With r2SCAN+rVV10, we obtain for monoclinic niobium ditelluride an absorption of a small sphere in water (400 to 700 nm) of 13 μm²/μm³ and an absorption of a small sphere in water (700 to 1350 nm) of 6.2 μm²/μm³.
With r2SCAN meta-GGA, we obtain for FePd6Ga in P4/mmm an absorption of a small sphere in water (400 to 700 nm) of 13 μm²/μm³ and an absorption of a small sphere in water (700 to 1350 nm) of 3.7 μm²/μm³.
With r2SCAN meta-GGA, we obtain for Sc5Pt2Au in Pbam an absorption of a small sphere in water (400 to 700 nm) of 20 μm²/μm³ and an absorption of a small sphere in water (700 to 1350 nm) of 5.7 μm²/μm³.
With r2SCAN meta-GGA, we obtain for Rh3VS4 in P-43m an absorption of a small sphere in water (400 to 700 nm) of 18 μm²/μm³ and an absorption of a small sphere in water (700 to 1350 nm) of 6.0 μm²/μm³.
Calculations on Ni5Zn2GeB2 in P4/mbm with r2SCAN meta-GGA yield an absorption of a small sphere in water (400 to 700 nm) of 21 μm²/μm³ and an absorption of a small sphere in water (700 to 1350 nm) of 5.8 μm²/μm³.
With r2SCAN+rVV10, we obtain for PaHBr2 in P6_3/mmc an absorption of a small sphere in water (400 to 700 nm) of 4.3 μm²/μm³ and an absorption of a small sphere in water (700 to 1350 nm) of 14 μm²/μm³.
Calculations on CsCl-type PdBe with r2SCAN meta-GGA yield an absorption of a small sphere in water (400 to 700 nm) of 26 μm²/μm³ and an absorption of a small sphere in water (700 to 1350 nm) of 4.7 μm²/μm³.
Calculations on SrIrSi3 in I4mm with r2SCAN meta-GGA yield an absorption of a small sphere in water (400 to 700 nm) of 19 μm²/μm³ and an absorption of a small sphere in water (700 to 1350 nm) of 4.7 μm²/μm³.
With r2SCAN+rVV10, we obtain for Sn5AsSe4 in I4/m an absorption of a small sphere in water (400 to 700 nm) of 8.6 μm²/μm³ and an absorption of a small sphere in water (700 to 1350 nm) of 2.7 μm²/μm³.
With r2SCAN meta-GGA, we obtain for Pd4Pt2Ag in R-3m an absorption of a small sphere in water (400 to 700 nm) of 15 μm²/μm³ and an absorption of a small sphere in water (700 to 1350 nm) of 2.8 μm²/μm³.
With r2SCAN meta-GGA, we obtain for Ag6Au5Sn in Immm an absorption of a small sphere in water (400 to 700 nm) of 27 μm²/μm³ and an absorption of a small sphere in water (700 to 1350 nm) of 1.9 μm²/μm³.
Calculations on Li2BaSi in Pmmn with r2SCAN meta-GGA yield an absorption of a small sphere in water (400 to 700 nm) of 14 μm²/μm³ and an absorption of a small sphere in water (700 to 1350 nm) of 2.8 μm²/μm³.